DFT results

Task: estimate the ωB97M-V//ωB97X-D3(BJ) result for the gas-phase dissociation TaF4(SMe) → TaF4 + SMe (remark: not checked against measurements).
Answer: bond dissociation energy D_0 3.21 eV

Task: estimate the B2GP-PLYP-D3(BJ)//ωB97X-D3(BJ) result for the gas-phase dissociation OsF4 → OsF3 + F (remark: not checked against measurements; a ground state's spin is unsure).
Answer: bond dissociation energy D_0 4.24 eV

Q: What does PBE0-D3(BJ)//ωB97X-D3(BJ) give for Ni(PH3)(g) dissociating to Ni(g) and PH3(g) (remark: not checked against measurements; the double hybrid and the other functionals disagree)?
A: The bond dissociation energy D_0 is 0.71 eV.

Q: What does PBE0-D3(BJ)//ωB97X-D3(BJ) give for the gas-phase dissociation NiCl2(NHMe2) → NiCl(NHMe2) + Cl (remark: not checked against measurements)?
A: The bond dissociation energy D_0 is 3.49 eV.

Q: What does CCSD(T)//ωB97X-D3(BJ) give for the gas-phase dissociation SnMe2(OMe) → SnMe2 + OCH3 (remark: not checked against measurements)?
A: The bond dissociation energy D_0 is 2.29 eV.

Q: What does PBE0-D3(BJ)//ωB97X-D3(BJ) give for the removal of NH3 from gaseous InH2(NH3) to leave InH2 (remark: not checked against measurements)?
A: The bond dissociation energy D_0 is 0.59 eV.

Task: estimate the r²SCAN-D4//ωB97X-D3(BJ) result for the gas-phase dissociation Si(allyl)H3 → SiH3 + allyl (remark: not checked against measurements).
Answer: bond dissociation energy D_0 2.67 eV

Q: What does PBE0-D3(BJ)//ωB97X-D3(BJ) give for the gas-phase dissociation SiMe(SH) → Si(SH) + CH3 (remark: not checked against measurements)?
A: The bond dissociation energy D_0 is 2.99 eV.

Q: What does ωB97M-V//ωB97X-D3(BJ) give for the gas-phase dissociation In(CH2tBu)Cl2 → InCl2 + CH2tBu (remark: not checked against measurements)?
A: The bond dissociation energy D_0 is 2.70 eV.

Q: What does ωB97M-V//ωB97X-D3(BJ) give for gas-phase WCl4(NH2) fragmenting into WCl3(NH2) and atomic chlorine (remark: not checked against measurements)?
A: The bond dissociation energy D_0 is 3.25 eV.

Q: What does PBE0-D3(BJ)//ωB97X-D3(BJ) give for gas-phase MoH(CO)4 fragmenting into Mo(CO)4 and atomic hydrogen (remark: not checked against measurements)?
A: The bond dissociation energy D_0 is 1.64 eV.

Task: estimate the PBE0-D3(BJ)//ωB97X-D3(BJ) result for the gas-phase dissociation Ti(C5Me5)(OMe)3 → Ti(OMe)3 + C5Me5 (remark: not checked against measurements).
Answer: bond dissociation energy D_0 2.82 eV

Task: estimate the PBE0-D3(BJ)//ωB97X-D3(BJ) result for the gas-phase dissociation Ni(acac) → Ni + acac (acac: acetylacetonato) (remark: not checked against measurements).
Answer: bond dissociation energy D_0 3.90 eV

Q: What does r²SCAN-D4//ωB97X-D3(BJ) give for the removal of AsH3 from gaseous AlH2(AsH3) to leave AlH2 (remark: not checked against measurements)?
A: The bond dissociation energy D_0 is 0.52 eV.

Q: What does r²SCAN-D4//ωB97X-D3(BJ) give for gas-phase AlH2Br fragmenting into AlHBr and atomic hydrogen (remark: not checked against measurements)?
A: The bond dissociation energy D_0 is 3.35 eV.

Task: estimate the PBE0-D3(BJ)//ωB97X-D3(BJ) result for the gas-phase dissociation Al(NEt2)2 → Al(NEt2) + NEt2 (remark: not checked against measurements).
Answer: bond dissociation energy D_0 1.93 eV

Task: estimate the PBE0-D3(BJ)//ωB97X-D3(BJ) result for the gas-phase dissociation CaMe2 → CaMe + CH3 (remark: not checked against measurements).
Answer: bond dissociation energy D_0 2.00 eV

Q: What does r²SCAN-D4//ωB97X-D3(BJ) give for the fragmentation of HfS into hafnium and sulfur atoms in the vapor phase (remark: not checked against measurements; includes a large, rough spin-orbit shift; an atom's spin-orbit lowering may be too small)?
A: The bond dissociation energy D_0 is 5.85 eV.

Q: What does r²SCAN-D4//ωB97X-D3(BJ) give for the gas-phase dissociation ReO3Br → ReO3 + Br (remark: not checked against measurements)?
A: The bond dissociation energy D_0 is 3.81 eV.

Task: estimate the CCSD(T)//ωB97X-D3(BJ) result for the gas-phase dissociation Ru(chd) → Ru + chd (chd: 1,3-cyclohexadiene) (remark: not checked against measurements; some of this molecule's thresholds have a large triples correction; an atom's spin-orbit lowering may be too small).
Answer: bond dissociation energy D_0 2.52 eV

Task: estimate the PBE0-D3(BJ)//ωB97X-D3(BJ) result for Ga(OH2)(g) dissociating to Ga(g) and H2O(g) (remark: not checked against measurements).
Answer: bond dissociation energy D_0 0.22 eV

Task: estimate the ωB97M-V//ωB97X-D3(BJ) result for gas-phase CF3CH2OCF2CHF2 fragmenting into CHF2CF2OCHCF3 and atomic hydrogen (parent molecule: 1,1,2,2-tetrafluoroethyl 2,2,2-trifluoroethyl ether) (remark: not checked against measurements).
Answer: bond dissociation energy D_0 4.23 eV

Task: estimate the r²SCAN-D4//ωB97X-D3(BJ) result for the gas-phase dissociation La(tBu)Cl2 → LaCl2 + tBu (remark: not checked against measurements).
Answer: bond dissociation energy D_0 2.26 eV

Task: estimate the r²SCAN-D4//ωB97X-D3(BJ) result for the gas-phase dissociation MoCp(CO)3 → Mo(CO)3 + Cp (remark: not checked against measurements).
Answer: bond dissociation energy D_0 3.69 eV

Q: What does ωB97M-V//ωB97X-D3(BJ) give for gas-phase SbO2Cl fragmenting into SbOCl and atomic oxygen (remark: not checked against measurements)?
A: The bond dissociation energy D_0 is 2.04 eV.

Task: estimate the ωB97M-V//ωB97X-D3(BJ) result for the gas-phase dissociation InMeI → InMe + I (remark: not checked against measurements).
Answer: bond dissociation energy D_0 1.59 eV

Q: What does PBE0-D3(BJ)//ωB97X-D3(BJ) give for the gas-phase dissociation AlH(vinyl) → Al(vinyl) + H (remark: not checked against measurements)?
A: The bond dissociation energy D_0 is 2.00 eV.

Q: What does r²SCAN-D4//ωB97X-D3(BJ) give for the gas-phase dissociation Sn(vinyl)3 → Sn(vinyl)2 + C2H3 (remark: not checked against measurements)?
A: The bond dissociation energy D_0 is 1.79 eV.

Q: What does ωB97M-V//ωB97X-D3(BJ) give for the gas-phase dissociation CrO2H(OiPr) → CrO2H + OiPr (remark: not checked against measurements; the double hybrid and the other functionals disagree)?
A: The bond dissociation energy D_0 is 3.52 eV.

Task: estimate the CCSD(T)//ωB97X-D3(BJ) result for the gas-phase dissociation TeH(SMe) → Te(SMe) + H (remark: not checked against measurements).
Answer: bond dissociation energy D_0 2.55 eV

Q: What does B2GP-PLYP-D3(BJ)//ωB97X-D3(BJ) give for the gas-phase dissociation SiH(NEt2) → SiH + NEt2 (remark: not checked against measurements)?
A: The bond dissociation energy D_0 is 4.04 eV.

Q: What does ωB97M-V//ωB97X-D3(BJ) give for the gas-phase dissociation Co(CO)2(NO)(N2) → Co(CO)(NO)(N2) + CO (remark: not checked against measurements; spin-contaminated)?
A: The bond dissociation energy D_0 is 1.16 eV.